| formula | space group | method | formation energy [eV/atom] |
|---|---|---|---|
| La2CuAsS5 | Ima2 | PET-OMat-S (machine-learned potential) | -1.29 |